Q: What does r²SCAN on r²SCAN+rVV10 geometries give for intact adsorbed HfCp(NMe2)3 on clean W(110) surface (0.88 nm⁻² coverage)?
A: The WF after adsorption is 3.09 eV.